r²SCAN+D3(BJ) run on WMo3Se8 in P-6m2, hexagonal, P(Se) (site 3 of 4), 12.5% P (remark: doubtful) finished: net spin moment of the cell = 0.205 μB, largest spin moment on one atom = 0.067 μB